Calculated properties

Calculations on CuInSiS4 [No. 82] (+0.5% biaxial strain in the (001) plane) with DFT (r2SCAN) yield a strain normal to the (001) plane of -0.628 %. Calculations on CaHgBr2 [No. 166] with r²SCAN+rVV10+SOC yield a formation energy of -1.76 eV per atom. With TM, we obtain for Pb4CdS5 [I4/m] a mean electron effective mass of 0.21 electron masses. With mBEEF, we obtain for CsSnSb [R3m] a volume of 42.8 Å³ per atom.